amorphous InGaZnO4 with a low mass density of 5.53 g cm⁻³, O atom (bonded to 2 Ga and 2 Zn; to 1 Ga and 2 Zn without the defect; 2.35 Å from the defect) at interstitial H (charge -1; as H on metal; nearest metals Ga at 1.6 Å, Zn at 1.7 Å, Ga at 3.1 Å, Ga at 3.1 Å and Ga at 3.1 Å) / HSE06 on r2SCAN geometries (remark: such values missed their lab check; a learned potential made the glass; usually not the lowest form at this charge) / ¹⁷O C_Q: 2.90 MHz